Simulation summary

1. hexagonal InAuBa (P6̄m2), on the lattice of BaPdIn: r2SCAN+rVV10 density of states N(E) averaged over approximately EF ± 0.2 eV 0.630 states/eV per atom, mean magnitude of the group velocity on the Fermi surface 5.715 10⁵ m/s
2. Pt2Mo-type Ni₂Mo: DFT (PBEsol) density of states N(E) averaged over approximately EF ± 0.2 eV 0.711 states/eV per atom, mean magnitude of the group velocity on the Fermi surface 3.830 10⁵ m/s